Computed values

- MgZnO₂ (Pmc21) with Sn replacing 12.5% of the Zn atoms, i.e. 2.6×10²¹ Sn atoms per cm³, chemically ordered alloy, periodic neutral impurities, r2SCAN lattice of the undoped host, spin-orbit coupling neglected: TASK on r²SCAN geometries (remark: not checked against measurements; the host is distorted throughout the cell) calculated second-lowest gap impurity band, mean position relative to the valence band maximum 1.59 eV, calculated bottom of the second impurity band from the bottom of the gap, referenced to the valence band maximum 1.27 eV, calculated E_top(second-lowest impurity band, in gap) − E_VBM 1.73 eV, filled fraction of the second-lowest in-gap dopant band 100 %, Sn weight of the second-lowest in-gap impurity band 26 %, tin-neighbour weight of the 2nd-lowest impurity band in the gap 52 %
- In2O3 (Ia-3) with As on 3.12% of the In sites (9.5×10²⁰ cm⁻³), periodic array of neutral dopants, site beside 6 O, at the undoped r2SCAN lattice, site symmetry 1, no spin-orbit coupling: LAK on r²SCAN geometries (remark: not checked against measurements; another form is close in energy, and other methods may prefer it) calculated second-lowest gap impurity band, mean position relative to the valence band maximum 1.38 eV, calculated bottom of the second impurity band from the bottom of the gap, referenced to the valence band maximum 1.11 eV, calculated E_top(second-lowest impurity band, in gap) − E_VBM 1.44 eV, filled fraction of the second-lowest in-gap dopant band 100 %, As weight of the second-lowest in-gap impurity band 24 %, arsenic-neighbour weight of the 2nd-lowest impurity band in the gap 57 %